{"formula": "a single Pt adatom on Cu(110) under 1.5% of biaxial compression", "xc": "transition-state theory on RPBE with r²SCAN+rVV10's prefactor", "remark": "not checked against measurements; the prefactor is assumed, and may be tenfold off", "exchange rate per path with a surface atom at 25 °C [s⁻¹]": 2.4e+08, "exchange rate per path with a surface atom at 100 °C [s⁻¹]": 1.5e+09, "exchange rate per path with a surface atom at 250 °C [s⁻¹]": 1.1e+10, "exchange rate per path with a surface atom at 400 °C [s⁻¹]": 3.6e+10}
{"formula": "individual Al ad-atom on Al(111) whose topmost layer has one in four atoms replaced by Ir", "xc": "transition-state theory on r²SCAN+rVV10", "remark": "not checked against measurements; a lower route may have been missed; a lower site may have been missed; the adatom is metastable, as it's lower once it enters or rearranges the surface; the added element's arrangement is assumed", "exchange rate per path with a surface atom at 25 °C [s⁻¹]": 4.3e+10, "exchange rate per path with a surface atom at 100 °C [s⁻¹]": 9.7e+10}
{"formula": "V/Au(100) (single adatom)", "xc": "transition-state theory on PBEsol with r²SCAN+rVV10's prefactor", "remark": "the same calculation in r2SCAN+rVV10 missed its lab check on barriers; the prefactor is assumed, and may be tenfold off", "exchange rate per path with a surface atom at 25 °C [s⁻¹]": 1.1e+09, "exchange rate per path with a surface atom at 100 °C [s⁻¹]": 6.2e+09, "exchange rate per path with a surface atom at 250 °C [s⁻¹]": 4.3e+10, "exchange rate per path with a surface atom at 400 °C [s⁻¹]": 1.3e+11}
{"formula": "Ti/Rh(100) (single adatom)", "xc": "transition-state theory on PBEsol with r²SCAN+rVV10's prefactor", "remark": "the same calculation in r2SCAN+rVV10 missed its lab check on barriers; the prefactor is assumed, and may be tenfold off", "exchange rate per path with a surface atom at 25 °C [s⁻¹]": 2.5e-11, "exchange rate per path with a surface atom at 100 °C [s⁻¹]": 1e-06, "exchange rate per path with a surface atom at 250 °C [s⁻¹]": 0.19, "exchange rate per path with a surface atom at 400 °C [s⁻¹]": 160}